| Compound | Symmetry | Functional | Remark | Result |
|---|---|---|---|---|
| AlGeP | Cm | r2SCAN | - | highest zone-centre vibration of the computed cell 437.6 cm⁻¹ |
| LuScS$_2$BrCl | Pmm2, No. 25 | r²SCAN+D3(BJ) | - | highest zone-centre vibration of the computed cell 357.8 cm⁻¹; energy of mixing from LuScS2Br2 and LuScS2Cl2 in the Pmm2 structure 4.478 meV/atom |
| Sr$_2$CaSnO | P4/mmm, No. 123 | PBEsol | - | highest zone-centre vibration of the computed cell 347.7 cm⁻¹ |
| L12 VPd$_3$ | - | HSE06 | doubtful | highest zone-centre vibration of the computed cell 237.5 cm⁻¹ |
| Ba8Si3GeO16 | Pm | HSE06 | - | highest zone-centre vibration of the computed cell 931.2 cm⁻¹; energy of mixing from Ba2SiO4 and Ba2GeO4 in the Pnma structure 2.117 meV/atom |
| La2ScInN | P4/mmm | PET-OMat-S (machine-learned potential) | - | highest zone-centre vibration of the computed cell 328.3 cm⁻¹ |
| KAgC$_2$N$_2$ | C2/m, No. 12 | PBEsol | - | highest zone-centre vibration of the computed cell 2168 cm⁻¹ |
| Cu$_2$CdSnTeS$_3$ | Cm, No. 8 | r2SCAN | - | highest zone-centre vibration of the computed cell 323.8 cm⁻¹; energy of mixing from Cu2CdSnTe4 and Cu2CdSnS4 in the I-42m structure 27.95 meV/atom |